First-principles data

- C at the Σ9 symmetric tilt boundary with GB plane (221) and tilt axis [11̄0] in bcc Mo, one solute atom per 0.89 nm²: RPBE (remark: only its sign in r2SCAN was checked against measurements) Rice-Wang change in cleavage work per impurity atom (negative when embrittling), impurity left in place on cleavage 0.55 eV
- fcc Cu Σ3(112)[11̄0] symmetrical tilt grain boundary with Bi solute, one solute atom per 0.63 nm²: RPBE (remark: only its sign in r2SCAN was checked against measurements) Rice-Wang ΔW_sep per solute, most favorable free-surface site on either side of the fracture (< 0 embrittling) -1.92 eV
- Mn substituting for Ni at the (101) twin boundary in MnP-type NiSi, one solute atom per 1.01 nm²: RPBE (remark: not checked against measurements; the fracture surfaces are metastable) Rice-Wang ΔW_sep per solute, most favorable free-surface site on either side of the fracture (< 0 embrittling) -0.43 eV
- Ag at the Σ5 symmetric tilt grain boundary on the (210) plane with [001] tilt axis in fcc Ir, one solute atom per 0.83 nm²: r2SCAN (remark: only its sign was checked against measurements; the fracture surfaces are metastable) Rice-Wang ΔW_sep per solute, most favorable free-surface site on either side of the fracture (< 0 embrittling) -1.39 eV, change in work of separation per area, solute in the most favourable surface site on either side of the fracture -0.27 J/m²